Computed values

crystal; space group; case; method; mean nearest-neighbour (NN) spacing [Å]; film thickness measured between the outermost atomic centers [Å]; shortest interatomic distance d_min [Å]
stishovite (SiO2); P42/mnm; (110) surface, 12.0 Å film; PBE; 1.740; 11.44; 1.679
PdNi; P-3m1; (10-10) face, 6.9-Å-thick slab; PBEsol; 2.454; 5.393; 2.361